Computed values

Calculations on BiAs2SbSe2Te4 in Pm, monoclinic with DFT (LDA) (remark: doubtful: it includes the strain energy of another functional's geometry) yield a heat of formation of -0.07 eV atom⁻¹.
Calculations on CoRh5 in P-3m1, trigonal ((0001) in-plane biaxial strain of +1%, no out-of-plane cell relaxation) with DFT-PBEsol yield a total magnetic moment per atom of 0.32 μB/atom.